Task: estimate the r2SCAN+rVV10 result for a surface O atom (bonded to H and Si, and to Al of the adsorbate; level with the adsorbate-free surface's top heavy atom) beside the adsorbed product of the step O-AlCl2* + NH3 → O-AlCl(NH2)* + HCl (earlier: AlCl3 monomer binds at O-H and loses Cl as HCl) on α-cristobalite SiO₂(101) with 4.9 Q³ silanols/nm² (coverage 0.61 × 10¹⁴ cm⁻²) (remark: the product may have lower forms).
Answer: internuclear distance of the oxygen-hydrogen bond 0.97 Å, internuclear distance of the oxygen-silicon bond 1.70 Å and O–Al bond length to the adsorbate 1.93 Å